When the Sb$_\text{Al}$ defect in corundum (Al$_2$O$_3$) (M$_{tot}$ = 1 μ_B at q = -3, M$_{tot}$ = 0 μ_B at q = -4, metastable state at q = -4) is calculated with DD-r2SCAN (remark: one charge is never the lowest (negative U); an unsure charge correction), the (-3/-4) CTL above the VBM is 9.00 eV and the (-3/-4) CTL below the CBM is 1.15 eV. We ran hybrid DFT (HSE06) on a Ga vacancy near the interface of Al2O3 on GaN(0001) (1.6 Å into the GaN from interface 2, the N face, (000-1), of GaN against Al2O3, at a site bonded to 4 N) (remark: one site in one model; the defect moves or rebonds away from this site; this method missed its lab check; includes rebonding) and found that its mass-weighted distortion ΔQ (+2/-1) is 11.6 amu^½ Å. When polar orthorhombic (Pca21) Hf$_{0.5}$Zr$_{0.5}$O$_2$ with Sb on 18.8% of the cation sites and compensating vacancies on 4.69% of the O sites (zero stress, one Hf$_{13}$Zr$_{13}$Sb$_6$O$_{61}$ special quasirandom structure (SQS)) is calculated with hybrid DFT (HSE06) (remark: not checked against measurements), the average high-frequency dielectric constant ε$_∞$ is 4.77. We ran HSE06-D3(BJ)//r2SCAN+rVV10 on WF6 adsorbed on amorphous HfO$_2$ with 6.7 OH per 100 Å² of surface (slab cell with a surface area of 1.19 nm²) (remark: not checked against measurements; includes a rearrangement of the surface; one patch of a glass that a learned potential made) and found that its molecular adsorption energy (negative if bound) is -2.37 eV. When amorphous InGaZnO4 (cooled at 3 K/ps) is calculated with DD-PBE0 (remark: a learned potential made the glass), the high-frequency dielectric constant is 3.63. When hcp Ru Σ7 (21$\bar{3}$0)[0001] symmetrical tilt grain boundary with Ta impurity (one impurity atom per 0.61 nm²) is calculated with DFT (PBEsol) (remark: only its sign in r2SCAN was checked against measurements; the host has moments that may be an artifact), the solute-induced change in the work of separation per solute atom in the Rice-Wang model, solute staying where cleavage leaves it (negative = embrittling) is 0.59 eV. When rutile-type TiO$_2$ with 2 substitutional Y on the Ti sublattice and 1 vacancy on the O sublattice per 8-formula-unit cell (film orientation: (001), biaxial strain: 0%, configuration: lowest-energy found, space group: Imm2, axes: ideal rutile (a ≤ b), single domain, T: 0 K, strain fixed) is calculated with DFT (LDA) (remark: the same calculation in r2SCAN+rVV10 missed its lab check; undoped rutile TiO2 comes out much too soft), the large-signal ε$_r$ (E ⊥ film plane, ±1 MV/cm) is 39.5, the induced OOP polarization at a bias field of 1 MV/cm is 3.40 μC/cm² and the stored energy density U (E = 1 MV/cm, out of plane) is 1.70 J/cm³. When the gas-phase reaction ZrI(NMe2)3 → Zr(NMe2)3 + I is calculated with a collision-limit estimate on PBE0-D3(BJ) (remark: not checked against measurements), the log₁₀ of the upper-bound high-pressure-limit rate coefficient in s⁻¹ at 200 °C is -25.5, the log₁₀ of the upper-bound high-pressure-limit rate coefficient in s⁻¹ at 300 °C is -18.1 and the log₁₀ of the upper-bound high-pressure-limit rate coefficient in s⁻¹ at 400 °C is -12.9. We ran r2SCAN on r2SCAN+rVV10 geometries on one H2 molecule in Ta$_2$O$_5$ in non-crystalline form (diffusion bottleneck of a single cell, in an Ta5O5 ring, centered 1.48 Å from the closest atom of the guest-free glass, closest contact d(H–O) = 2.12 Å) (remark: not checked against measurements; a learned potential made the glass) and found that its bottleneck energy of the easiest permeation path through the glass, relative to the permeant in vacuum is 1.14 eV and its E$_a$ for diffusion (highest transition state on the easiest route through the glass vs. the most stable site) is 1.10 eV. We ran transition-state theory on r2SCAN+rVV10 (no better than guessing on published processes) on the initial uptake of bis(tert-butylimido)bis(dimethylamido)molybdenum with no inhibitor on a-Si$_3$N$_4$ (4.3 NH$_2$/nm², 4.3 NH/nm²) vs. a-SiO$_2$ (4.1 OH/nm²) (precursor partial pressure 10 Pa) (remark: this method missed its lab check on sticking probabilities; first steps on ideal surfaces, not a film's selectivity; one patch of a glass that a learned potential made; the slab has a lower form; this approach missed its lab check on selectivity; uptake on SiO2 may be too high) and found that its log10 of the Si$_3$N$_4$/SiO$_2$ uptake rate ratio at 150 °C is -4.6, its log10 of the Si$_3$N$_4$/SiO$_2$ uptake rate ratio at 250 °C is -5.5 and its log10 of the Si$_3$N$_4$/SiO$_2$ uptake rate ratio at 350 °C is -6.0. We ran PBE0-D3(BJ)//ωB97X-D3(BJ) on gaseous GaMe2(vinyl) (name: dimethyl(vinyl)gallium) (remark: not checked against measurements; the ion is at best metastable) and found that its adiabatic electron affinity (EA_a) is 0.02 eV and its vertical detachment energy of the anion is 0.73 eV. When CH$_3$F(a) → CH$_3$(a) + F(a) on the Si-terminated (111) face of CoSi$_2$ is calculated with rev-vdW-DF2 (remark: not checked against measurements), the ΔE$_{rxn}$ (species adsorbed separately) is -1.90 eV.